When a trigonal LiGe10MoTe8Se4(10-12) slab [P3m1, No. 156] is calculated with r²SCAN+rVV10, the surface energy is 0.4 J/m2. When the (100) surface of RbScAl4CTeSe5 [Cm] is calculated with r2SCAN (remark: may be polar), the surface energy is 0.6 J/m2. When the (11-1) surface of Ni8In3GaN2 [P21/m] (no spin) is calculated with r2SCAN, the surface energy is 1.2 J/m2. When the (001) surface of BaLa2Sn2Se [Pmmn] is calculated with r²SCAN+rVV10, the surface energy is 0.5 J/m2. We ran r²SCAN+rVV10 on a tetragonal RbMgBi(001) slab [P4/nmm, No. 129] and found that its surface energy is 0.2 J/m2. When the (110) surface of Cd21Se22S [P-1] is calculated with r2SCAN (remark: perhaps lowered by a distortion), the surface energy is 0.4 J/m2. We ran r2SCAN on the (110) surface of Sc8SbO4(AsO4)7 [I-42m] and found that its surface energy is 0.7 J/m2. When a monoclinic LiBa4Ta3N8(10-2) slab [P21/c, No. 14] is calculated with r2SCAN, the surface energy is 1.0 J/m2. We ran r²SCAN+rVV10 on a hexagonal MgAlB4(0001) slab [P6/mmm, No. 191] and found that its surface energy is 2.1 J/m2. We ran r2SCAN on a monoclinic NaWO3(100) slab [C2/m, No. 12] and found that its surface energy is 0.5 J/m2. When a triclinic W24N47Cl(001) slab [P1, No. 1] is calculated with r2SCAN (remark: may be polar), the surface energy is 1.1 J/m2. We ran r²SCAN+rVV10 on the (120) surface of Li3In3SiTe4Se4 [Pc] (remark: may be polar) and found that its surface energy is 0.5 J/m2.